Calculated properties

r2SCAN+rVV10 run on α-cristobalite SiO₂(101) with a single-silanol density of 4.9 nm⁻², reaction B-O-H* + GaMe3 → B-O-GaMe2* + CH4 (next cycle's ligand exchange; following O-H* + BCl3 → O-BCl2* + HCl and then O-BCl2* + H2O → O-BCl(OH)* + HCl and then O-BCl(OH)* + H2O → O-B(OH)2* + HCl; the grafted B is bonded to one O of the surface), simulation cell of area 1.63 nm² finished: computed gap of the thin slab with its surface states (before the step) = 6.63 eV, computed gap of the thin slab with its surface states (at the transition state) = 5.42 eV, computed gap of the thin slab with its surface states (after the step, with any gaseous product gone) = 5.58 eV